First-principles data

Compound, Space group, Case, Theory, Remark, Result
AlCa3O, Pm-3m, "ε_[110] = -1%, uniaxial", SOGGA, "doubtful: the k-mesh, or the interpolation on it, may be too coarse", cell volume per atom 22 Å3/atom
BaZnO2, Cmcm, -0.5% biaxial strain in the (001) plane, PET-OMAD-S (machine-learned potential), -, energy relative to the unstrained structure 0.545 meV per atom; average of the two in-plane principal stresses (tension taken as positive) -1.141 GPa
Ca3SeSiC2, Cmmm, -, DFT-r2SCAN, -, maximum phonon frequency at Γ (simulation cell) 1116 cm⁻¹
PbB2SnO6, R-3, "ε_[0001] = +3%, uniaxial", LAK, -, cell volume per atom 13 Å3/atom
In2Al2SSe3, Cm, -, rMS-RPBEl, doubtful: it includes the strain energy of another functional's geometry, heat of formation -0.6 eV per atom
ordered ZrS0.5Se0.5Te, P3m1, under an applied pressure of 1.5 GPa, HSE06+D3(BJ), -, lowest ω_opt(Γ) (< 0 if imaginary) 37.96 cm⁻¹
ZnReNb2, P4/mmm, -, HSEsol, -, Debye temperature from elastic constants 344.4 K
SnRu3Zr2, P-3m1, -, DFT-PBEsol, doubtful: the gap is so narrow that the bands may be crossed or inverted, calculated Eg (direct) 0.086 eV
SnCuY, P63mc, using the YAuSn cell parameters, r²SCAN+SOC, -, calculated band gap 0.0 eV
TlLiCs2Cl6, Fm-3m, "(001) biaxial strain, ε = +0.5%", DFT-PBEsol, -, static k value 15
ordered SrGaAlTe0.5S3.5, Cm, -, DFT-HSE06, -, calculated band gap 3.8 eV
TaCu3SeS2Te, Cm, -, r²SCAN+D3(BJ), doubtful: it includes the strain energy of another functional's geometry, heat of formation -0.6 eV per atom
ordered In0.2Ga0.4Al0.4As, I-4m2, -, vdW-DF-C09, doubtful: it includes the strain energy of another functional's geometry, heat of formation -0.3 eV per atom
GaZr4C2P, P-6m2, -, DFT-PBEsol, -, single-crystal elastic constant C33 258.2 GPa; single-crystal elastic constant C44 110.9 GPa; ν (Hill average) 0.237; longitudinal sound speed in the polycrystalline material 6.690 km s⁻¹; polycrystalline transverse sound velocity 3.927 km s⁻¹; Debye temperature from elastic constants 514.6 K
Pd2YMg2, I4/mmm, using the Mg2YNi2 cell parameters, DFT-r2SCAN, -, calculated band gap 0.0 eV
ordered Ga0.2In0.8As0.6P0.4, R3m, -, PET-OMat-S (machine-learned potential), -, cell volume per atom 27 Å3/atom